Simulation summary

* MoOI3 adsorbed on Si-terminated hexagonal MoSi2(10-11): detailed balance with unit sticking on RPBE//rev-vdW-DF2 (remark: the same calculation in rev-vdW-DF2 missed its lab check on binding energies; the surface itself rearranges) log10(kd/s⁻¹) for desorption at 200 °C 3.0, log10(kd/s⁻¹) for desorption at 300 °C 5.8, log10(kd/s⁻¹) for desorption at 400 °C 7.8
* CH₃C(CH₂)OH* on Al/Rh-terminated RhAl(110): detailed balance with unit sticking on r2SCAN+rVV10//rev-vdW-DF2 (remark: the same calculation in rev-vdW-DF2 missed its lab check on binding energies) log10(kd/s⁻¹) for desorption at 200 °C 4.6, log10(kd/s⁻¹) for desorption at 300 °C 6.9, log10(kd/s⁻¹) for desorption at 400 °C 8.5
* adsorbed BHF₂ on Ru(0001): detailed balance with unit sticking on optB88-vdW//rev-vdW-DF2 (remark: the same calculation in rev-vdW-DF2 missed its lab check on binding energies) log10(kd/s⁻¹) for desorption at 200 °C 6.3, log10(kd/s⁻¹) for desorption at 300 °C 7.9, log10(kd/s⁻¹) for desorption at 400 °C 9.0
* CH₃CH(CH₃)NCH₂* on Ni/Si-terminated NiSi(111): detailed balance with unit sticking on RPBE//rev-vdW-DF2 (remark: the same calculation in rev-vdW-DF2 missed its lab check on binding energies) log10(kd/s⁻¹) for desorption at 200 °C 5.9, log10(kd/s⁻¹) for desorption at 300 °C 8.1, log10(kd/s⁻¹) for desorption at 400 °C 9.6
* TiI₃ on the Si-terminated (111) surface of C54-phase TiSi₂: detailed balance with unit sticking on rev-vdW-DF2 (remark: this method missed its lab check on binding energies) log10(kd/s⁻¹) for desorption at 200 °C -12.6, log10(kd/s⁻¹) for desorption at 300 °C -7.4, log10(kd/s⁻¹) for desorption at 400 °C -3.7
* adsorbed SiH₃CH₃ on Mo(110): detailed balance with unit sticking on rev-vdW-DF2 (remark: this method missed its lab check on binding energies; some starts fell apart, so it may be short-lived) log10(kd/s⁻¹) for desorption at 200 °C -4.9, log10(kd/s⁻¹) for desorption at 300 °C -1.2, log10(kd/s⁻¹) for desorption at 400 °C 1.4
* H2O adsorbed on Si-terminated HfSi(210) (axes b < c < a): detailed balance with unit sticking on rev-vdW-DF2 (remark: this method missed its lab check on binding energies) log10(kd/s⁻¹) for desorption at 200 °C 5.7, log10(kd/s⁻¹) for desorption at 300 °C 7.3, log10(kd/s⁻¹) for desorption at 400 °C 8.4
* CH₃F adsorbate on TaSi₂(101̄2), Si-terminated: detailed balance with unit sticking on r2SCAN+rVV10//rev-vdW-DF2 (remark: the same calculation in rev-vdW-DF2 missed its lab check on binding energies) log10(kd/s⁻¹) for desorption at 200 °C 11.9, log10(kd/s⁻¹) for desorption at 300 °C 12.1, log10(kd/s⁻¹) for desorption at 400 °C 12.2